crystal	space group	system	functional	remark	electron effective mass [m_e]
Al3P2As	No. 44	-	PBE	doubtful	0.33
Al4B4N7As	Pmm2	-	r²SCAN+rVV10	doubtful	1.57
thallous carbonate	No. 12	-	PBEsol	-	0.49
Na2TaNbO6	No. 146	-	PBEsol	-	0.75
Al2NP	P-6m2	-	r²SCAN+rVV10	-	0.18
HfSi2O6	C222	-	PBE	-	0.59
Hf3ZrO8	Amm2	+1.6% uniaxial strain along [100]	PBEsol	-	0.82
LiInO2	P63/mmc	-	PBE	-	0.32